Simulation summary

orthorhombic GaInSc₃N₅ (Imm2) (biaxially strained by -1.5% in the (001) plane) was studied in DFT (PBEsol), where its me* equals 0.30 mₑ.
Within DFT (PBEsol), hexagonal FeHfSb (P6₃mc) is found to have a net magnetization of 0.30 μB per atom.
orthorhombic Pt₃Ti₃GeSi₂ (Imm2) was studied in DFT (PBEsol), where its V/N equals 16.8 Å³ per atom.
Within DFT-LDA, Z-phase CrNbN (uniaxial strain ∥ [110]: +1%) is found to have an average DOS within approximately ±0.2 eV of the Fermi level of 0.389 states/eV per atom.
Within hybrid DFT (HSE06), monoclinic Ni₃PdTi₂HfP₄ (Pm) (biaxially strained by -1% in the (001) plane) is found to have a calculated E_gap of 0.00 eV.
Within DFT (r2SCAN), rhombohedral Sr₂SbTaO₆ (R3̄) (pressurized to 6 GPa) is found to have a lattice parameter along the a axis of 5.887 Å, a c of 13.80 Å, a ρ_calc of 6.902 g cm⁻³, an average nearest-neighbour interatomic distance of 2.104 Å and a minimum pair distance r_min around Ta sites of 1.983 Å.
rhombohedral TaTi₂MgO₆ (R3) (biaxially strained by +1.6% in the (0001) plane) was studied in BEEF-vdW (remark: doubtful: the average over energy may be far from the value at the Fermi level itself, and can even change the other way), where its average DOS within approximately ±0.2 eV of the Fermi level equals 0.487 states/eV per atom.
cubic hafnium diselenide (Pa3̄) was studied in optPBE-vdW, where its E_f equals -1.07 eV per atom.
Within DFT (PBEsol), orthorhombic MnFe₅GeGa (Amm2) (+1.5% [010] uniaxial strain, lateral dimensions fixed) is found to have a net magnetization of 1.44 μB per atom.
monoclinic Pt₄Co₃Fe₂ (C2/m) was studied in EAM (force field), where its G_VRH equals 55.64 GPa, its E_VRH equals 153.7 GPa, its VRH Poisson's ratio equals 0.381, its speed of sound (longitudinal, polycrystalline) equals 4.306 km/s, its vt (polycrystal) equals 1.886 km/s and its Debye temperature ΘD from the average sound velocity equals 272.4 K.
trigonal PtSn₂VS₈ (P3̄m1) was studied in r²SCAN+SOC, where its net magnetization equals 0.08 μB per atom.
Within r²SCAN+D3(BJ), trigonal VTi₃C₂P₂ (P3̄m1) (uniaxial strain ∥ [0001]: +1.2%) is found to have an average DOS within approximately ±0.4 eV of the Fermi level of 0.427 states/eV per atom, an E_strain of 1.778 meV per atom and a uniaxial tensile stress (negative in compression) of 3.721 GPa.
Within GW (G0W0 from r²SCAN), ReTe2Cl12 (P-1) (+2.4% uniaxial strain along [001]) is found to have a calculated E_gap of 2.60 eV.
Within DFT (r2SCAN), CoTiCl6 (R-3) is found to have a calculated E_gap of 1.21 eV.
Within DFT (r2SCAN), ε-tricobalt nitride (FM ordering) is found to have an average DOS within approximately ±0.2 eV of the Fermi level of 0.951 states/eV per atom, a spin polarisation in the vicinity of the Fermi level of -69.14 % and a maximum site-projected spin moment of 1.298 μB.
Mo (I4/mmm) was studied in DFT (r2SCAN) (remark: doubtful: the cell is unstable against strain in DFT), where its c11 equals 459.2 GPa, its c12 equals 175.3 GPa, its c13 equals 161.6 GPa, its c33 equals 371.0 GPa and its c44 equals 35.58 GPa.
Within PET-MAD-S 1.6 (machine-learned potential), tetragonal V₄N₃ (I4/mmm) is found to have a V/N of 9.3 Å³ per atom.
hexagonal Cu₇Co (P6̄m2) was studied in DFT (PBEsol), where its E_f equals 0.30 eV per atom.
WNi8 (I4/mmm) (-2.4% uniaxial strain along [100]) was studied in hybrid DFT (HSE06), where its V/N equals 10.8 Å³ per atom.
Within mBEEF, hexagonal Ta₃WS₈ (P6̄m2) (lattice fixed to that of WTa₃Se₈) is found to have an average DOS within approximately ±0.4 eV of the Fermi level of 0.508 states/eV per atom.
C6H10S2 (P21/c) was studied in rVV10 (remark: doubtful), where its me* equals 0.79 mₑ.
tetragonal BAlPSb (P4̄m2) was studied in DFT (r2SCAN), where its K0 equals 89 GPa.
Within DFT (PBEsol), tetragonal Co₂Nb₂SiGe (P4̄m2) (uniaxial strain ∥ [001]: +1.2%) is found to have a V/N of 14.8 Å³ per atom.
Within DFT (PBEsol), orthorhombic AlNi₆Mo₅ (Immm) is found to have an E_f of -0.08 eV per atom.
trigonal Al₃GaP₃As (P3m1) was studied in DFT (PBEsol), where its K0 equals 82 GPa.
Within DFT (PBEsol), monoclinic Li₆H₂ClF₃ (Cm) is found to have a me* of 0.70 mₑ.
trigonal ZnCdO₂ (P3m1) (uniaxial strain ∥ [11̄00]: -1%) was studied in PBEsol+D3, where its E_strain equals 0.341 meV per atom and its uniaxial tensile stress (negative in compression) equals -0.739 GPa.
Within DFT (r2SCAN), Ta3Ni4 (I4/mmm) (-2% uniaxial strain along [100]) is found to have an average DOS within approximately ±0.2 eV of the Fermi level of 0.469 states/eV per atom, an E_strain of 2.763 meV per atom and a uniaxial tensile stress (negative in compression) of -3.111 GPa.
Within BEEF-vdW, hexagonal Hg₅Cd (P6̄2m) is found to have a calculated E_gap of 0.39 eV.
Within PBEsol+D3(BJ), Cs2ZnSi (Cmcm) is found to have a hole effective mass (harmonic mean over directions) of 0.548 mₑ.
Within PET-MAD-S 1.6 (machine-learned potential), CdZn5 (P-62m) (remark: doubtful: it relaxed to a cell whose proportions differ from the given one's by over 8%) is found to have an E_f of 0.01 eV per atom.
Within DD-r²SCANH, hexagonal strontium oxide (P6₃/mmc) (+2% biaxial strain parallel to (112̄0), zero out-of-plane strain) is found to have a calculated E_gap of 5.39 eV. Experimentally, unstrained SrO (Fm-3m) has a band gap of 5.8 eV.